Simulation summary

Q: What does r2SCAN+rVV10 give for SrCaPb [Pnma]?
A: The ρ is 5.28 g/cm3, the energy relative to the most stable decomposition products is -45 meV/atom and the energy of cohesion is 3.18 eV per atom.

Q: What does HSE06+D3 give for cobalt(II) oxide (CoO) [P6_3/mmc]?
A: The ρ is 6.60 g/cm3.
When CoO (rock salt, Fm-3m) is measured, the density is 6.438 g/cm³ (299 K, X-ray density).

Q: What does r2SCAN+U give for Fe4O5F [P1]?
A: The highest magnetic moment on any atom is 3.87 Bohr magnetons, the Js is 0.11 T and the energy of the lowest non-ferromagnetic order relative to the ferromagnetic state is -194 meV per magnetic atom.

Q: What does r2SCAN meta-GGA give for Ba2FeN3 [Cmce] (remark: the magnetic order is undecided)?
A: The total magnetic moment per atom is 0.50 μB/atom.